1. rhombohedral Al6 In1 P7 (R3m): TASK calculated minimum direct energy gap 3.130 eV
2. GeSiO4 (P-421m), +1.6% biaxial strain in the (100) plane, other dimensions held: HSE06@PBE calculated minimum direct energy gap 4.451 eV